DFT results

wurtzite GaN (space group P63mc), F on N's site, charge +2, atom: Ga with 3 N at 1.88 to 1.89 Å and 1 F at 2.20 Å, 2.2 Å from the defect by HSE06 ΔSCF on r²SCAN geometries (remark: such values missed their lab check, which had only other elements) → E_B(Ga 2p) − E_B(Ga 2p, perfect crystal) 1.64 eV